ScTi2B6 (P6/mmm) was studied in PBEsol, Reuss's bound at 300 K, where its bulk modulus in the Reuss approximation at room temperature calculated with the PBEsol functional equals 230 GPa.
Within PBEsol, Reuss's bound at 300 K, tetragonal PaOs2 intermetallic (I-42d, no. 122) is found to have a bulk modulus in the Reuss approximation at room temperature calculated with the PBEsol functional of 248 GPa.
orthorhombic Yb2Pd3Ge5 (ytterbium palladium germanide) (Ibam, no. 72) was studied in PBEsol, Reuss's bound at 300 K, where its bulk modulus in the Reuss approximation at room temperature calculated with the PBEsol functional equals 97.9 GPa.
Zr3AlC2 MAX phase was studied in PBEsol, Reuss's bound at 300 K, where its bulk modulus in the Reuss approximation at room temperature calculated with the PBEsol functional equals 145.7 GPa.
La7Lu (P63/mmc) was studied in PBEsol, Reuss's bound at 300 K, where its bulk modulus in the Reuss approximation at room temperature calculated with the PBEsol functional equals 28.9 GPa.
Within PBEsol, Reuss's bound at 300 K, tetragonal Li2TmTl5 intermetallic (P4/mmm, no. 123) is found to have a bulk modulus in the Reuss approximation at room temperature calculated with the PBEsol functional of 36 GPa.
Within PBEsol, Reuss's bound at 300 K, hexagonal Zr3Ir3BeP2 (zirconium iridium beryllium phosphide) (P-62m, no. 189) is found to have a bulk modulus in the Reuss approximation at room temperature calculated with the PBEsol functional of 223 GPa.
Within PBEsol, Reuss's bound at 300 K, trigonal PaRu2P2 (protactinium ruthenium phosphide) (P-3m1, no. 164) is found to have a bulk modulus in the Reuss approximation at room temperature calculated with the PBEsol functional of 195 GPa.